single H atom inserted into amorphous TaN, averaged over supercells, most stable site in each; r²SCAN (remark: a learned potential made the glass); distance from H to the nearest host atom: 1.88 Å; coordination number of H: 2.7
single H atom inserted into amorphous WSi2, averaged over supercells, most stable site in each; r²SCAN (remark: a learned potential made the glass); distance from H to the nearest host atom: 1.79 Å; coordination number of H: 1.7